Simulation summary

monolayer MoS2, one impact of a neutral 35 eV Ar atom, incident along the normal, aimed at a point 0.1 Å from the middle of the widest gap between the top atoms, on a line that passes 1.73 Å from S at the top and 1.87 Å from S at the top, slab at 0 K by r²SCAN molecular dynamics (remark: one trajectory, not a mean) → nearest approach of the impinging particle to any molybdenum atom 1.98 angstrom, nearest approach of the impinging particle to any sulfur atom 1.94 angstrom, maximum recoil energy Er,max of S slab atoms 2.13 eV, maximum recoil energy Er,max of Mo slab atoms 1.86 eV